Ba2Sr2P2O (I4/mmm), +2% equibiaxial strain in (001) | DFT-PBEsol | E_strained − E_unstrained 7.795 meV per atom | mean biaxial stress (tension positive) 2.177 GPa
HfNb2N (P4/nmm), +3% biaxial strain in the (001) plane, other dimensions held | DFT-r2SCAN | E_strained − E_unstrained 35.11 meV per atom | mean biaxial stress (tension positive) 11.47 GPa
1T-platinum disulfide, strained +2.25% in shear between [1-100] and [0001] | rev-vdW-DF2 | E_strained − E_unstrained 0.862 meV per atom | τ_shear 0.647 GPa
ordered Ba0.25Ca0.75Ge2 (R32), -4.5% strain applied along the [0001] axis | N12 | E_strained − E_unstrained 12.01 meV per atom | stress along the uniaxial loading direction (positive for tension) -3.485 GPa
ordered MgSnP1.5As0.5 (C2), (001) in-plane biaxial strain of +2.25%, no out-of-plane cell relaxation | SOGGA | E_strained − E_unstrained 10.16 meV per atom | mean biaxial stress (tension positive) 2.771 GPa
NaZnSeH (R-3m), -1.5% equibiaxial strain in (11-20) | PET-OMAD-S (machine-learned potential) | E_strained − E_unstrained 1.612 meV per atom | mean biaxial stress (tension positive) -0.967 GPa
hexagonal cadmium telluride, (11-20) in-plane biaxial strain of +1.5%, no out-of-plane cell relaxation | PET-OMat-S (machine-learned potential) | E_strained − E_unstrained 3.734 meV per atom | mean biaxial stress (tension positive) 1.085 GPa
BaRh2GaAs (I4mm), +0.5% equibiaxial strain in (100) | SevenNet-0 (machine-learned potential) | E_strained − E_unstrained 0.240 meV per atom | mean biaxial stress (tension positive) 0.355 GPa
Mg2AgGaTe4 (I-42m), +4.5% strain applied along the [001] axis | DFT-PBEsol | E_strained − E_unstrained 5.278 meV per atom | stress along the uniaxial loading direction (positive for tension) 1.271 GPa
K2YO6I (Fm-3m), +1% equibiaxial strain in (001) | rVV10 | E_strained − E_unstrained 2.471 meV per atom | mean biaxial stress (tension positive) 2.679 GPa
RbSiH2 (C2), +1% equibiaxial strain in (100) | DFT-PBEsol | E_strained − E_unstrained 0.278 meV per atom | mean biaxial stress (tension positive) 0.193 GPa
Cu2CdSiSeTe3 (Cm), ε = -3% along [100], all other strain components zero | r²SCAN+SOC | E_strained − E_unstrained 7.334 meV per atom | stress along the uniaxial loading direction (positive for tension) -3.008 GPa
Pd4AuSn (C2/m), ε = +1.5% along [001], all other strain components zero | SevenNet-0 (machine-learned potential) | E_strained − E_unstrained 1.666 meV per atom | stress along the uniaxial loading direction (positive for tension) 2.085 GPa
InBPSb (R3m), ε = -1.5% along [0001], all other strain components zero | DFT-PBEsol | E_strained − E_unstrained 3.075 meV per atom | stress along the uniaxial loading direction (positive for tension) -2.879 GPa
AcRhH6 (R-3m), -1% equibiaxial strain in (0001) | r²SCAN+D3(BJ)-ATM+SOC | E_strained − E_unstrained 0.940 meV per atom | mean biaxial stress (tension positive) -1.526 GPa
ordered Ti0.25Zr0.75S0.25Se1.75 (P3m1), -0.5% equibiaxial strain in (0001) | r²SCAN+D3(BJ) | E_strained − E_unstrained 0.565 meV per atom | mean biaxial stress (tension positive) -0.728 GPa
ordered BaMg0.5Cd0.5ZnSe3 (C2/m), +0.8% equibiaxial strain in (010) | DFT-r2SCAN | E_strained − E_unstrained 0.658 meV per atom | mean biaxial stress (tension positive) 0.500 GPa
Zn4AsPN6 (Cm), +2% biaxial strain in the (010) plane | PBEsol+D3(BJ) | E_strained − E_unstrained 8.959 meV per atom | mean biaxial stress (tension positive) 6.636 GPa
Sr2AuBiO6 (C2/m), (010) in-plane biaxial strain of +1.6%, no out-of-plane cell relaxation | DFT-PBEsol | E_strained − E_unstrained 5.261 meV per atom | mean biaxial stress (tension positive) 3.391 GPa
Al2CO (aluminum monoxycarbide) (R-3m), +3% equibiaxial strain in (11-20) | MACE-MPA-0 (machine-learned potential) | E_strained − E_unstrained 16.44 meV per atom | mean biaxial stress (tension positive) 7.822 GPa
ordered Cd0.25Hg0.5Zn0.25Te (P-4m2), -2% equibiaxial strain in (110) | DFT-r2SCAN | E_strained − E_unstrained 3.923 meV per atom | mean biaxial stress (tension positive) -0.953 GPa
In7P2As2Sb3 (R3m), +1.2% strain applied along the [0001] axis | DFT-HSE06 | E_strained − E_unstrained 1.251 meV per atom | stress along the uniaxial loading direction (positive for tension) 1.092 GPa
ScNbO4 (scandium niobate) (C2/m), (001) in-plane biaxial strain of +2.4%, no out-of-plane cell relaxation | MACE-MPA-0 (machine-learned potential) | E_strained − E_unstrained 17.58 meV per atom | mean biaxial stress (tension positive) 7.813 GPa
ordered Cd0.4Zn0.6O (Cm), +2.4% strain applied along the [100] axis | DFT-r2SCAN | E_strained − E_unstrained 2.826 meV per atom | stress along the uniaxial loading direction (positive for tension) 2.878 GPa
B1 calcium telluride, (001) in-plane biaxial strain of -3.6%, no out-of-plane cell relaxation | PBEsol+D3(BJ) | E_strained − E_unstrained 34.80 meV per atom | mean biaxial stress (tension positive) -5.587 GPa
CuAlGaS3Br (Cm), strained +4.5% in shear between [001] and [010] | DFT-PBEsol | E_strained − E_unstrained 3.608 meV per atom | τ_shear 1.218 GPa
SrRu2O6 (P-31m), +0.75% shear strain between [1-100] and [0001] | DFT-HSE06 | E_strained − E_unstrained 0.066 meV per atom | τ_shear 0.141 GPa
PdP2O6 (Pmna), +3% strain applied along the [100] axis | DFT-PBEsol | E_strained − E_unstrained 4.161 meV per atom | stress along the uniaxial loading direction (positive for tension) 3.367 GPa
ordered Mg0.25Hg0.5Zn0.25Te (P3m1), strained +3.38% in shear between [11-20] and [0001] | DFT-r2SCAN | E_strained − E_unstrained 1.478 meV per atom | τ_shear 0.422 GPa
LaCu2BiO2Se2 (P4mm), +1% biaxial strain in the (100) plane | MACE-MPA-0 (machine-learned potential) | E_strained − E_unstrained 1.365 meV per atom | mean biaxial stress (tension positive) 1.188 GPa
MgHg4STe4 (Imm2), -1% uniaxial strain along [001] | MACE-MPA-0 (machine-learned potential) | E_strained − E_unstrained 0.259 meV per atom | stress along the uniaxial loading direction (positive for tension) -0.239 GPa
Mg2OS (Pmmn), +1.6% biaxial strain in the (001) plane, other dimensions held | DFT-r2SCAN | E_strained − E_unstrained 5.149 meV per atom | mean biaxial stress (tension positive) 3.782 GPa